With PBEsol on r2SCAN geometries, we obtain for one impact of a neutral 25 eV Br atom on Si(100)-(2×1) surface with all dimers doubly occupied by Br (one per dimer atom) (incidence normal to the surface, impact site 0.1 Å from the uppermost Si atom, passing 0.77 Å from Br sitting 2.1 Å above the top and 0.10 Å from Si sitting at the top, target at 0 K, taken at the strongest force on the projectile) (remark: not checked against measurements; one trajectory, not a mean) a PE vs. resting slab + distant projectile of 9.35 eV.